Co1 Rh1 in Pnma, No. 62 was studied in DFT-PBEsol, where its longitudinal speed of sound in a polycrystal equals 5.899 km/s, its transverse speed of sound in a polycrystal equals 3.168 km/s and its elastic Debye temperature equals 458.6 K.
Within DFT-PBEsol, Ni9 Sb2 Zn1 in P4/mmm, No. 123 (remark: without LO-TO splitting) is found to have a highest zone-center phonon of 275 cm-1.
C5 Nb1 Zr5 in C2/m, No. 12 was studied in DFT-HSE06, where its volume equals 13.6 Å³/atom.
Ir4Rh4Zn4Al3Ga in P-42m was studied in DFT-r2SCAN, where its formation energy equals -0.71 eV/atom.
C1 Hf2 Hg1 in Cmcm, No. 63 was studied in DFT-r2SCAN, where its volume equals 16.8 Å³/atom.
Within DFT-HSE06, La1 Se1 Te1 Tl1 in R3m, No. 160 is found to have a bulk modulus of 30 GPa.
S1 Se3 Sn5 Te1 in I4mm, No. 107 was studied in DFT-HSE06, where its volume equals 28.1 Å³/atom.
Mg3Ag2P2Se in P4/mmm was studied in SevenNet-l3i5 (machine-learned potential), where its lowest optical phonon at the zone centre (negative if imaginary) equals -48.92 cm⁻¹.
Within DFT-HSE06, Co2 Cu1 Fe1 Ge8 La4 in Cm, No. 8 ((001) biaxial strain, ε = -1.5%) is found to have a density of states within about 0.4 eV of the Fermi level of 0.297 states/eV per atom, an energy relative to the unstrained cell of 4.755 meV/atom and a mean in-plane stress, positive in tension of -2.730 GPa.
As1 I6 Li2 Tl1 in R3̄, No. 148 was studied in DFT-PBEsol, where its lattice constant a equals 7.224 Å, its lattice constant c equals 23.83 Å, its density equals 4.879 g/cm³ and its mean distance to the nearest neighbour equals 2.925 Å.
Bi1 Lu1 O3 in R3c, No. 161 was studied in MACE-MPA-0 (machine-learned potential), where its formation energy equals -2.60 eV/atom.
Al1 In6 Sb7 in R3m, No. 160 was studied in PET-OMAD-S (machine-learned potential), where its volume equals 33.8 Å³/atom.